Simulation summary

1. Ta3Mo2B6 [Cmmm]: r²SCAN width of hyperbolic range 0.00 eV, mean interband ε2 from 800 to 2500 nm 43
2. CuCr4SnSe8 [F-43m]: r²SCAN field gradient Vzz (Cu) 0.00 ×10²¹ V/m², field gradient Vzz (Cr) -1.38 ×10²¹ V/m², field gradient's asymmetry (Cr) 0.00, quadrupole coupling size (Cr) 5.00 MHz, highest NQR line (Cr) 2.50 MHz, field gradient Vzz (Sn) 0.00 ×10²¹ V/m²
3. Tl3MnIn3Cl8 [R-3m, No. 166]: r²SCAN+U+rVV10 electron density of states mass 0.29 m_e, effective density of conduction states at 300 K 3.9e+18 per cm³, distance to the next conduction band of its spin 0.38 eV, distance to the conduction bottom of the other spin 0.01 eV, hole mass 0.68 m_e, hole density of states mass 0.69 m_e
4. Ba6Se3SCl2 [C2/m]: r²SCAN+rVV10 interband ε2 (0.5 eV) 0.74, interband ε2 (0.75 eV) 0.34, interband ε2 (1 eV) 0.24, interband ε2 (1.25 eV) 0.16, interband ε2 (1.5 eV) 0.12, interband ε2 (2 eV) 0.12
5. Ag5BiO5 [C2/m]: HSE06 calculated band gap with spin-orbit coupling 0.00 eV
6. RbVO2(IO3)2 [P-1]: r²SCAN energy above hull 0.0 meV/atom, cohesive energy 3.78 eV/atom, density 4.37 g/cm³, formation energy with spin-orbit coupling -1.212 eV/atom
7. Bi3AsS3 [P2_1/m, No. 11]: r²SCAN+rVV10 band centre from the valence band top (filled shells, As 4p) -2.32 eV, electrons per atom (filled shells, S 3p) 4.6, band centre from the valence band top (filled shells, S 3p) -2.54 eV
8. RhIrGa2 [Fm-3m, No. 225]: r²SCAN states at Fermi level with spin-orbit coupling 0.40 per eV per atom
9. CaHfCl6 [P-31c, No. 163]: r²SCAN+rVV10 distance to the next valence band 0.09 eV
10. Ba2Pt2Ag [Immm, No. 71]: r²SCAN absorption of a small sphere in water (400 to 700 nm) 17 μm²/μm³, absorption of a small sphere in water (700 to 1350 nm) 7.1 μm²/μm³
11. ZnPH [Cc, No. 9]: r²SCAN formation energy -0.14 eV per atom
12. Co5Mn3O16 [Cm, No. 8]: r²SCAN+U elastic constant (C46) 2.4 GPa
13. VNi2Ru [P4/mmm, No. 123]: r²SCAN site moments (V) -0.30 μB, site moments (Ni) 0.42 μB, site moments (Ru) 0.30 μB
14. CsKPdBr4 [Pmmm, No. 47]: HSE06 calculated band gap 2.63 eV
15. CsPbNpO6 [Imma, No. 74]: r²SCAN distance to the next valence band 0.01 eV
16. Cs2VAs2 [Ibam, No. 72]: r²SCAN+rVV10 mean Bader basin volume (Cs) 40.0 Å³, mean Bader basin volume (V) 12.8 Å³, mean Bader basin volume (As) 41.5 Å³